Calculated properties

## Cu3 Ga2 Hf2 Ni1 in P3m1, no. 156
DFT (PBEsol) results
second-order elastic constant C33: 272.9 GPa
second-order elastic constant C44: 71.18 GPa
polycrystalline Poisson's ratio ν (Hill average): 0.299
longitudinal sound speed in the polycrystalline material: 4.851 km/s
isotropic aggregate VS: 2.598 km/s
Debye temperature (elastic): 354.6 K

## Ga1 Sb1 Sn2 in I-42d, no. 122, Pb-for-Ga substitution (Pb_Ga), 1-in-8 replacement
r2SCAN+rVV10 results
density of states within about 0.4 eV of the Fermi energy: 0.198 states/eV per atom

## (110) Al1 Cu1 Ni1 Ti1 surface in F-43m, no. 216, 4.2 Å thick film
DFT (LDA) results
work function Φ: 4.61 eV

## C2 N1 Ta1 Ti2 in P-3m1, no. 164
N12 results
remark: doubtful: it includes the strain energy of another functional's geometry
formation energy: -1.07 eV/atom

## Ag1 Au2 Mg4 Rh1 in R-3m, no. 166, neutral Au monovacancy (V_Au), vs. pure elements, 32 atoms/cell
hybrid DFT (HSE06) results
remark: doubtful: it includes the strain energy of another functional's geometry
defect formation energy: 1.60 eV

## beta-RbCO2, F-for-O substitution (F_O) (site 1 of 2), 1-in-16 replacement
mBJ results
total spin moment ms of the cell: 1 μ_B
largest atomic spin magnetic moment: 0.322 μ_B

## Mo1 O6 Sr3 in R-3, no. 148, K-for-Sr substitution (K_Sr), 1-in-12 replacement
DD-RSH-CAM results
computed widest band gap in the vicinity of the Fermi level: 4.531 eV
computed HOMO-LUMO gap: 4.531 eV
total spin moment ms of the cell: 1 μ_B
largest atomic spin magnetic moment: 0.643 μ_B

## Ba2 Mg1 Pd4 Sb3 in P-4m2, no. 115
hybrid DFT (HSE06) results
density of states within about 0.4 eV of the Fermi energy: 0.368 states/eV per atom

## HfGe2 (hafnium digermanide), (100)-oriented film, ~8 Å thick, outermost Ge replaced by Pb
DFT (PBEsol) results
average nearest-neighbor distance: 2.733 Å
vertical height h between the lowest and highest atoms: 7.201 Å
shortest interatomic distance between a substituted site and the remainder of the film: 3.181 Å

## MgScRh4 in F-43m, neutral Mg vacancy, 24-atom cell
DFT (PBEsol) results
density of states within about 0.4 eV of the Fermi energy: 0.946 states/eV per atom

## Nb2C (diniobium carbide) in P-3m1, no. 164, (10-10) facet, 10.8 Å thick film
DFT (PBEsol) results
work function Φ: 3.35 eV

## Al2 B3 N6 Sc1 in Cm, no. 8, Sn-for-Al substitution (Sn_Al) (site 2 of 2), 1-in-6 replacement
DFT (r2SCAN) results
total spin moment ms of the cell: 1 μ_B
largest atomic spin magnetic moment: 0.235 μ_B

## Al1 Ga3 In3 Sb7 in Cm, no. 8, neutral antisite Ga on the Sb sublattice (Ga_Sb) (site 6 of 7), vs. pure elements, 42 atoms/cell
DFT (LDA) results
remark: doubtful: it includes the strain energy of another functional's geometry
defect formation energy: 1.17 eV

## Mo6PtAl in P-4m2, neutral Al-on-Pt antisite, 32-atom cell
DFT (r2SCAN) results
mean radial displacement of the defect's first coordination shell (positive outward): -0.019 Å
maximum atomic displacement in the host lattice: 0.029 Å

## Cl4 I2 K2 Mn1 in I4/mmm, no. 139
PET-OMat-S (machine-learned potential) results
average volume per atom: 32.0 Å³ per atom

## (100) Ir1 O1 Y3 surface in Cmcm, no. 63, 3.7 Å thick film
DFT (PBEsol) results
γ_surf: 0.93 J/m²

## NaCl-type tin selenide, Br-for-Se substitution (Br_Se), 1-in-16 replacement
TM results
remark: doubtful: it includes the strain energy of another functional's geometry
substitution energy: 0.37 eV

## (100) Al1 Ba1 Sn1 Zn2 surface in I4mm, no. 107, 9.2 Å thick film
DFT (PBEsol) results
work function Φ: 3.60 eV

## Mo2 Te8 Ti1 W1 in P1, no. 1, neutral Te monovacancy (V_Te) (site 2 of 8), vs. pure elements, 24 atoms/cell
rev-vdW-DF2 results
remark: doubtful: it includes the strain energy of another functional's geometry
defect formation energy: 1.57 eV

## CsZnBr3 in C2/m
DFT (PBEsol) results
remark: without LO-TO splitting
ω_max(Γ): 242 cm⁻¹

## HfZr17Zn3N3 in P1
DFT (r2SCAN) results
unit-cell parameter a: 7.687 Å
lattice constant b: 7.739 Å
length of lattice vector c: 8.893 Å

## Ge1 La2 Ni1 O6 in C2/m, no. 12, In-for-Ge substitution (In_Ge), 1-in-4 replacement
DFT (PBEsol) results
remark: not the ground state
total spin moment ms of the cell: 7 μ_B
largest atomic spin magnetic moment: 1.484 μ_B

## (110) Ga3 Mn1 Ni2 surface in P4/mmm, no. 123, 7.7 Å thick film
DFT (PBEsol) results
DOS spin polarization near EF: -8.65 %
largest atomic spin magnetic moment: 3.185 μ_B

## In2 Pd1 Sc1 in Cmcm, no. 63
DFT (PBEsol) results
average volume per atom: 20.1 Å³ per atom